Computed values

PtSrO3 in Pnma, #62 was studied in HSE, where its theoretical E_g^dir equals 1.72 eV and its theoretical fundamental gap including spin–orbit effects equals 1.58 eV.
Within G₀W₀@r²SCAN, InO(NO3) in Pcca is found to have a theoretical QP gap at the G0W0 level of 4.39 eV.